Calculated properties

silver magnesium tin telluride (Ag$_{2}$MgSnTe$_{4}$) (I-4) / r²SCAN / shear modulus: 13 GPa / Young's modulus: 35 GPa
barium palladium titanium oxide (Ba$_{2}$PdTiO$_{5}$) (P4/mmm) / r2SCAN+rVV10 / shear modulus: 85 GPa / Young's modulus: 215 GPa
PrCu2Ga3 (P6/mmm) / r²SCAN / shear modulus: 54 GPa / Young's modulus: 136 GPa
Al$_{3}$Mg$_{6}$Bi$_{2}$SbTe$_{6}$ (P31m) / r2SCAN+rVV10 / shear modulus: 17 GPa / Young's modulus: 44 GPa
cobalt manganese nitride (Co$_{3}$Mn$_{10}$N$_{13}$) (C2/m) / r²SCAN / shear modulus: 132 GPa / Young's modulus: 334 GPa
Al$_{3}$AgSb$_{2}$Te$_{2}$ (Pmc2$_{1}$) / r2SCAN+rVV10 / shear modulus: 22 GPa / Young's modulus: 57 GPa
K4Sr28Sn11Bi28 (P23) / r2SCAN+rVV10 / shear modulus: 12 GPa / Young's modulus: 33 GPa
TiAlSbO$_{6}$ (P4$_{2}$nm) / r2SCAN+U / shear modulus: 128 GPa / Young's modulus: 324 GPa
Mg$_{2}$SeS (R-3m) / r2SCAN+rVV10 / shear modulus: 48 GPa / Young's modulus: 118 GPa
potassium aluminum oxide (KAlO$_{2}$) (Pna2$_{1}$) / r2SCAN+rVV10 / shear modulus: 35 GPa / Young's modulus: 91 GPa
In$_{3}$ZnAsS$_{4}$ (P1) / r2SCAN+rVV10 / shear modulus: 20 GPa / Young's modulus: 51 GPa
B$_{22}$P$_{3}$S$_{4}$ (P-3m1) / r²SCAN / shear modulus: 55 GPa / Young's modulus: 133 GPa